First-principles data

Within r2SCAN meta-GGA, B1 Ca1 Li1 N2 [I-4m2, no. 119] is found to have a single-crystal elastic constant C33 of 97.93 GPa, a single-crystal elastic constant C44 of 4.91 GPa, a polycrystalline Poisson's ratio ν (Hill average) of 0.415, a polycrystalline longitudinal sound velocity of 6.759 km s⁻¹, a S-wave velocity of the polycrystalline material of 2.580 km s⁻¹ and a Debye temperature Θ<sub>D</sub> from the average sound velocity of 344.8 K.
Al4 Co5 Nb2 Ni1 [I4/mmm, no. 139] was studied in GGA-PBEsol, where its single-crystal elastic constant C33 equals 311.0 GPa, its single-crystal elastic constant C44 equals 134.6 GPa, its polycrystalline Poisson's ratio ν (Hill average) equals 0.276, its polycrystalline longitudinal sound velocity equals 6.824 km s⁻¹, its S-wave velocity of the polycrystalline material equals 3.797 km s⁻¹ and its Debye temperature Θ<sub>D</sub> from the average sound velocity equals 548.4 K.
Ag1 Ga3 Y2 Zn4 [P-4m2, no. 115] was studied in r2SCAN meta-GGA, where its single-crystal elastic constant C33 equals 146.7 GPa, its single-crystal elastic constant C44 equals 46.34 GPa, its polycrystalline Poisson's ratio ν (Hill average) equals 0.280, its polycrystalline longitudinal sound velocity equals 4.656 km s⁻¹, its S-wave velocity of the polycrystalline material equals 2.575 km s⁻¹ and its Debye temperature Θ<sub>D</sub> from the average sound velocity equals 324.5 K.
Within HSE06 hybrid DFT, CuGaSiTe4 [I-4] is found to have a single-crystal elastic constant C33 of 51.91 GPa, a single-crystal elastic constant C44 of 30.83 GPa, a polycrystalline Poisson's ratio ν (Hill average) of 0.233, a polycrystalline longitudinal sound velocity of 3.334 km s⁻¹, a S-wave velocity of the polycrystalline material of 1.966 km s⁻¹ and a Debye temperature Θ<sub>D</sub> from the average sound velocity of 209.4 K.